Computed values

compound & symmetry & method & near-Fermi-level density of states (DOS, window half-width ≈ 0.2 eV) [states/eV per atom] \\
\hline
LiTaF3 & P6_3/mmc & DFT (PBE) & 0.916 \\